First-principles data

With binary-encounter-Bethe (BEB) theory on Hartree-Fock orbitals with an ωB97M-V threshold, we obtain for gaseous CrH2 (name: chromium dihydride) (remark: not checked against measurements; its ionization threshold is unsure) a total electron-impact ionization cross section at 10 eV of 0.124 Å², a total electron-impact ionization cross section at 12 eV of 0.678 Å² and a total electron-impact ionization cross section at 15 eV of 1.61 Å².